Calculated properties

wurtzite-structure Al0.75Sc0.25N with 2.08% of its cation sites occupied by B, stress-free, one quasi-random Al35Sc12BN48 cell | r²SCAN+rVV10 | mean Bader net atomic charge on aluminum: 2.50 e | mean Bader net atomic charge on scandium: 1.88 e | mean Bader net atomic charge on boron: 2.18 e | mean Bader net atomic charge on nitrogen: -2.33 e
dissociation of adsorbed W(CO)3 into adsorbed W(CO)2 and CO on the Si-terminated (112) surface of tetragonal WSi2 | r²SCAN+rVV10//rev-vdW-DF2 (remark: the same calculation in rev-vdW-DF2 missed its lab check) | activation energy (Ea) relative to the adsorbed reactant state: 0.83 eV